Simulation summary

With PET-MAD-S 1.6 (machine-learned potential), we obtain for Mg3S2Te (P31m) an elastic constant C44 of 15.49 GPa and a highest zone-centre vibration of the computed cell of 358.0 cm⁻¹.